Calculated properties

Compound  Symmetry  Theory  Formation energy [eV/atom]
ordered WSe₀.₅Te₁.₅  Pm  PBE+D3(BJ)  -0.18